Simulation summary

Compound; Symmetry; Functional; Remark; Heat of formation [eV atom⁻¹]; measured
orthorhombic HfTi2VO8; Pmmm, no. 47; r2SCAN meta-GGA; doubtful: it includes the strain energy of another functional's geometry; -3.19; -
ZnCuSi2; Pmn21; PET-OMat-S (machine-learned potential); -; 0.22; -
tetragonal zirconium(IV) selenide (ZrSe2); P42/nmc, no. 137; DFT-LDA; -; -1.14; -
β-bismuth sesquioxide; -; MACE-MPA-0 (machine-learned potential); -; -1.36; Bi2O3 (P21/c): formation enthalpy = -573.2 kJ/mol
rhombohedral ordered Ge1.5Si1.5N4; R3, no. 146; DFT (PBE); doubtful; -0.47; -
orthorhombic LiAuCl2; Amm2, no. 38; revPBE; -; -0.87; -
orthorhombic Co2NiPt2CuAl6; Pmm2, no. 25; DFT (PBE); doubtful: it includes the strain energy of another functional's geometry; -0.63; -
hexagonal germanium(II) selenide (GeSe); P63mc, no. 186; MACE-MPA-0 (machine-learned potential); doubtful: it includes the strain energy of another functional's geometry; -0.10; GeSe (Pnma): formation enthalpy = -50.3 kJ/mol (298.15 K)
orthorhombic In2ScN3; Cmc21, no. 36; PET-OMAD-S+D3(BJ) (machine-learned potential); -; -0.65; -
AsSb3Se2Te4; Pm; PET-OMat-S+D3(BJ) (machine-learned potential); -; -0.12; -
hexagonal SbTaBi2Cl2; P-6m2, no. 187; rev-vdW-DF2; doubtful: it includes the strain energy of another functional's geometry; -0.12; -
trigonal MnFePtPd9; P3m1, no. 156; DFT (PBEsol); -; -0.10; -